We ran PBE0-D3(BJ)//ωB97X-D3(BJ) on the gas-phase dissociation GaH2(NMe2) → GaH(NMe2) + H (remark: not checked against measurements) and found that its bond dissociation energy at 0 K is 3.34 eV. We ran B2GP-PLYP-D3(BJ)//ωB97X-D3(BJ) on the gas-phase dissociation GaCl2(SMe) → GaCl2 + SMe (remark: not checked against measurements) and found that its bond dissociation energy at 0 K is 3.28 eV.